DFT results

OH-terminated α-cristobalite SiO₂(101) bearing 4.9 single Si–OH groups per square nanometer, Br atom (in a molecule with no bond to the surface; bonded to 3 F) of intact adsorbed BrF3, adsorbate coverage of 0.61 per nm²; r2SCAN ΔSCF on r2SCAN+rVV10 geometries (remark: not checked against measurements); initial-state Br 3d5/2 chemical shift referenced to Br bonded to 3 F atoms in the free BrF₃ molecule -0.10 eV